crystal & symmetry & system & method & remark & result \\
\hline
ordered Sn$_{0.75}$Si$_{0.25}$O$_{2}$ & C2/m & - & PBEsol & - & volume 11.0 Å³/atom \\
SnSi$_{6}$C$_{7}$ & R3m & (11$\bar{2}$0) in-plane biaxial strain of +2% & MACE-MPA-0 (machine-learned potential) & - & energy relative to the unstrained cell 12.63 meV/atom; mean in-plane stress, positive in tension 8.686 GPa \\
HfZr3S8 & P-4m2 & - & vdW-DF & - & hole mass (harmonic mean over directions) 0.445 m_e \\
lanthanum vanadium trioxide & Pm$\bar{3}$m & cell parameters taken from NdVO$_{3}$ & LDA & doubtful & magnetic moment 0.00 μB/atom \\